DFT results

WC predicts that Mg$_{2}$Pt$_{2}$ZnIn (space group P$\bar{4}$m2) (remark: doubtful: it includes the strain energy of another functional's geometry) has a mixing enthalpy with respect to F$\bar{4}$3m MgPtIn and F$\bar{4}$3m MgPtZn of 22.95 meV/atom. PBEsol predicts that a neutral O vacancy (next to 2 Bi and 2 Sc) in LaSc2BiO6 (space group Pmm2) (30-atom cell) has a calculated largest spacing between adjacent energy levels near the Fermi level of 1.893 eV and a calculated HOMO-LUMO gap of 1.893 eV. MACE-MPA-0 (machine-learned potential) gives the (100) surface plane of TiAgAl$_{2}$ (space group I$\bar{4}$m2) (5.8-Å-thick slab) an E$_{surf}$ of 1.48 J/m2. r2SCAN gives neutral $\mathrm{V_{Si}}$ (site 5 of 5) in Si$_{4}$C (space group Imm2) (supercell of 30 atoms) an average outward movement of the atoms coordinating the defect site of -0.179 angstrom and a max. displacement of host atoms of 0.453 angstrom. HSE06 predicts that neutral $\mathrm{V_{Ru}}$ (next to 9 Al, 1 Ni and 4 Ru) in Ru$_{2}$NiAgAl$_{6}$ (space group Amm2) (30-atom supercell, referenced to the pure elements) (remark: doubtful: it includes the strain energy of another functional's geometry) has an E$_{form}$ of 2.65 eV. PBEsol gives Co$_{4}$Ni$_{2}$Zn$_{2}$C (space group P4/mmm) (remark: doubtful: the cell and its end members may not have kept one structure) a mixing enthalpy with respect to P4/mmm Ni$_{6}$Zn$_{2}$C and P4/mmm Co$_{6}$Zn$_{2}$C of 14.33 meV/atom. PBEsol gives the AgBaAsTe3 (1 1 0) surface (space group P21/m) (film 11.6 angstroms in thickness) a valence band maximum below the vacuum level of 4.18 eV. rVV10 gives $\mathrm{Sc_{W}}$ (next to 2 S and 4 Se) in W$_{3}$ReSSe$_{7}$ (space group P1) (1 of 6 replaced) an electronic density of states near the Fermi level (within about 0.4 eV) of 0.442 states/eV per atom. PBEsol predicts that a (001) film of YPt4Ge (about 14 Å thick (on the ordered crystal's own axes)) has an electronic density of states near the Fermi level (within about 0.2 eV) of 0.403 states/eV per atom. r2SCAN+rVV10 predicts that $\mathrm{Mn_{Li}}$ in LiBaBO$_{3}$ (space group P2$_{1}$/c) (1 of 4 replaced) has a calculated HOMO-LUMO gap of 1.675 eV. optPBE-vdW gives a nanosheet of CrPO$_{5}$ (space group P4/n) (1L) a magnetic moment of 0.14 Bohr magnetons per atom. r2SCAN gives the (100) surface plane of SrTaIr (space group P4/nmm) (6.8-Å-thick slab) an E$_{vac}$ − E$_{F}$ of 3.34 eV. HSE06 gives the (110) surface plane of PbSbO$_{2}$I (space group P2$_{1}$/m) (11.0-Å-thick slab) (remark: doubtful: it includes the strain energy of another functional's geometry) an E$_{surf}$ of 0.25 J/m2. HLE17 gives neutral $\mathrm{V_{Ga}}$ in ordered In$_{0.25}$Ga$_{0.25}$Al$_{0.5}$N (space group P$\bar{4}$2c) (supercell of 32 atoms) a calculated HOMO-LUMO gap of 0.000 eV. r2SCAN predicts that the (11-20) surface of TaTiSi2 (space group R-3m) (7.1 Å film) has an E$_{vac}$ − E$_{F}$ of 4.58 eV. EAM (force field) predicts that the (010) surface of TiMo8 (space group C2/m) (8.8 Å film) has an E$_{surf}$ of 2.07 J/m2. HSE06 predicts that the (100) surface plane of Ir$_{4}$Co$_{5}$ (space group I4/mmm) (7.7-Å-thick slab) has a magnetic moment of 1.60 Bohr magnetons per atom. HSE06 predicts that neutral $\mathrm{As_{In}}$ (site 3 of 3) in ordered In$_{0.875}$Al$_{0.125}$As (space group I$\bar{4}$m2) (32-atom supercell, referenced to the pure elements) (remark: doubtful: it includes the strain energy of another functional's geometry) has an E$_{form}$ of 2.16 eV. MACE-MPA-0 (machine-learned potential) predicts that $\mathrm{Zn_{Al}}$ in TaFe$_{2}$Al (space group P4/mmm) (1 of 8 replaced) has a substitutional energy of 1.05 eV. r2SCAN predicts that $\mathrm{Cd_{Au}}$ in yuanjiangite (AuSn) (1 of 16 replaced) has a substitutional energy of 0.50 eV. PBEsol predicts that SrSiV2O8 (space group P-3) has a G$_{VRH}$ of 41.60 GPa, a Young's modulus (Voigt–Reuss–Hill average) of 106.1 GPa, an elastic tensor component C$_{11}$ of 158.3 GPa, an elastic tensor component C$_{12}$ of 64.46 GPa and an elastic tensor component C$_{13}$ of 40.27 GPa. MACE-MPA-0 (machine-learned potential) predicts that the (010) surface plane of CaH$_{2}$PbO$_{2}$Br$_{2}$ (space group Cm) (5.8-Å-thick slab) has an E$_{surf}$ of 0.36 J/m2. r2SCAN+D3(BJ) gives MgCuAs (space group P3m1) an E$_{form}$ of -0.37 eV per atom. r2SCAN predicts that $\mathrm{Ta_{Lu}}$ in zircon-type LuVO$_{4}$ (space group I4$_{1}$/amd) (1 of 6 replaced) (remark: doubtful) has a largest local magnetic moment (spin contribution) of 0.648 μB.